Simulation summary

At the a fit to the RPA's screening (on r2SCAN's bands) level, trigonal CsCu₃S₂ [P-3m1, trigonal] shows an inverse range of the screening of 1.16 Å⁻¹. According to a fit to the RPA's screening (on r2SCAN's bands), cubic La₂Pt₂O₇ [Fd-3m, cubic] has an inverse range of the screening of 1.40 Å⁻¹. At the a fit to the RPA's screening (on r2SCAN's bands) level, triclinic Sr₄Hf₃TiO₁₂ [P-1, triclinic] shows an inverse range of the screening of 1.43 Å⁻¹. At the a fit to the RPA's screening (on r2SCAN's bands) level, MoTeSe [Pnma] shows an inverse range of the screening of 1.31 Å⁻¹. According to a fit to the RPA's screening (on r2SCAN's bands), scheelite-type BaWO₄ has an inverse range of the screening of 1.36 Å⁻¹. At the a fit to the RPA's screening (on r2SCAN's bands) level, monoclinic C₂SO₄F₄ [P2₁/c, monoclinic] shows an inverse range of the screening of 1.41 Å⁻¹. According to a fit to the RPA's screening (on r2SCAN's bands), rhombohedral Ca₃Ga₂S₆ [R-3m, rhombohedral] has an inverse range of the screening of 1.26 Å⁻¹. At the a fit to the RPA's screening (on r2SCAN's bands) level, monoclinic Sn₂(BF₄)F₃ [P2₁/c, monoclinic] shows an inverse range of the screening of 1.29 Å⁻¹. At the a fit to the RPA's screening (on r2SCAN's bands) level, orthorhombic InAsSe [Pbam, orthorhombic] shows an inverse range of the screening of 1.18 Å⁻¹. At the a fit to the RPA's screening (on r2SCAN's bands) level, perovskite SrGeO₃ shows an inverse range of the screening of 1.50 Å⁻¹. At the a fit to the RPA's screening (on r2SCAN's bands) level, orthorhombic BiMg₂VO₆ [Cmcm, orthorhombic] shows an inverse range of the screening of 1.34 Å⁻¹. According to a fit to the RPA's screening (on r2SCAN's bands), cubic In₃AlSb₄ [P-43m, cubic] has an inverse range of the screening of 1.11 Å⁻¹.